cobalt trifluoride (CoF3) [No. 15], transition: Néel; r²SCAN fit to orders, Monte Carlo; Néel temperature from energy mapping: 427 K; vs observed: CoF3 (rhombohedral): Néel temperature 460 K (G-type)
CoFeF6 [P2/m]; r²SCAN+U fit to orders, Monte Carlo; Néel temperature from energy mapping: 558 K